Computed values

* SrSnSeO6 (P312): r2SCAN+D3(BJ) calculated smallest valence-to-conduction band gap at the same k-point 3.179 eV